We ran r2SCAN+rVV10 on the reaction Ru(PhEt)* + H2 → Ru(PhEt)(H2) (which leaves the surface, with the co-reactant's H-H bond parted) on amorphous Si3N4 with 4.3 NH2 and 4.3 NH per nm², carrying the product of Ru(PhEt)(Et-chd) → Ru(PhEt)* + Et-chd (1.16 nm² cell) (remark: its edge-sharing tetrahedra may be unusually reactive; one patch of a glass that a learned potential made; the precursor's own reaction is doubtful; the reference surface relaxed to a lower form; the slab has a lower form; the surface rearranged as it relaxed) and found that its d_Ru-H (new bond, product state) is 1.55 angstrom.

When the reaction Ru(chd)(CO)2* + H2 → Ru(chd)(CO)(H2)* + CO (with further changes of bonds) on AlN(0001), with NH2 on three in four of the top Al atoms and NH3 on the rest, carrying the product of Ru(chd)(CO)3 → Ru(chd)(CO)2* + CO (1.00 nm² cell) is calculated with r2SCAN+rVV10 (remark: the polar slab has an unscreened field; the reference surface relaxed to a lower form; the surface rearranged as it relaxed), the d_Ru-H (new bond, product state) is 1.63 angstrom.

When the reaction RuH(dmpd)* + H2 → RuH2* + Hdmpd on Si(100)-(2×1), with one H on each dimer atom, carrying the product of Si-H* + Ru(dmpd)2 → Si-Ru(dmpd)* + Hdmpd (with further changes of bonds) (1.18 nm² cell) is calculated with r2SCAN+rVV10 (remark: other bonds change too; the precursor's own reaction is doubtful), the d_Ru-H (new bond, product state) is 1.56 angstrom.

When the reaction Ru(EtCp)* + H2 → RuH* + EtCpH on TiN(111), with a full layer of O in the places of the next N, and H on one O in three, carrying the product of O-H* + Ru(EtCp)(NC4H4) → O-Ru(EtCp)* + pyrrole (0.93 nm² cell) is calculated with r2SCAN+rVV10 (remark: the precursor's own reaction is doubtful), the d_Ru-H (new bond, product state) is 1.60 angstrom.